Simulation summary

1. cubic Ca₂Rh₆B in Fm3̄m, neutral B vacancy, calculated in a cell of 36 atoms: HSE06 DOS within ~0.4 eV of EF 0.490 states/eV per atom
2. monoclinic ordered NbW₂.₅Mo₂.₅ in C2/m, neutral W vacancy (next to 6 Mo and 2 W), calculated in a cell of 36 atoms: PBEsol DOS within ~0.4 eV of EF 0.581 states/eV per atom
3. alpha-MoB2 in P6/mmm: PBEsol DOS within ~0.4 eV of EF 0.482 states/eV per atom
4. orthorhombic CaMg₅Pt₆ in Cmmm: optPBE-vdW DOS within ~0.4 eV of EF 0.244 states/eV per atom
5. monoclinic HfW₂TiSi₄ in Pm, Sc substituting for Ti, 1 in every 4 substituted: PBEsol DOS within ~0.4 eV of EF 0.488 states/eV per atom
6. tetragonal PdAuIn₂ in P4/mmm, Mn substituting for Pd, 1 in every 8 substituted: PBEsol DOS within ~0.4 eV of EF 0.309 states/eV per atom, spin polarization near the Fermi level -12.20 %, total magnetic moment per cell 3.14 μB, maximum spin magnetic moment on a single atom 3.276 μB
7. monoclinic Co₇NiSiGe₃ in Pm: PBEsol DOS within ~0.4 eV of EF 1.012 states/eV per atom, spin polarization near the Fermi level -14.29 %, maximum spin magnetic moment on a single atom 0.487 μB
8. tetragonal Sc₃ZnAl₂ in P4/mmm, Li substituting for Zn, 1 in every 4 substituted: r2SCAN DOS within ~0.4 eV of EF 0.544 states/eV per atom
9. Ta5Rh in Cmmm, neutral Rh-on-Ta antisite (next to 2 Rh and 12 Ta), 36-atom cell: r²SCAN+SOC DOS within ~0.4 eV of EF 0.759 states/eV per atom
10. kotulskite (palladium monotelluride) in P6₃/mmc, W substituting for Pd, 1 in every 16 substituted: optB88-vdW DOS within ~0.4 eV of EF 0.604 states/eV per atom
11. trigonal Nb₂CN in P3m1: r²SCAN-L DOS within ~0.4 eV of EF 0.395 states/eV per atom
12. hexagonal TiPdAl in P6₃/mmc, neutral Al vacancy, calculated in a cell of 36 atoms: PBEsol DOS within ~0.4 eV of EF 0.672 states/eV per atom